DFT results

## FeRhS4(0 0 1) slab (#14), 11.0 Å thick film
r2SCAN+rVV10 results
E_vac − E_CBM: 4.81 eV

## SnClBr (#62), neutral Br vacancy (VBr), 24-atom host supercell
rVV10 results
total spin magnetic moment of the cell: 1 Bohr magnetons
largest local spin magnetic moment μ_spin: 0.148 Bohr magnetons

## YRh2NiSi2 (#74), Au substitutional on Ni (AuNi), substituted fraction x = 1/6
DFT (r2SCAN) results
energy of substitution: 1.28 eV

## SrAsH (R3m), neutral O interstitial, 48-atom cell
hybrid DFT (HSE06) results
computed largest gap near E_F: 1.409 eV
computed HOMO-LUMO gap: 1.409 eV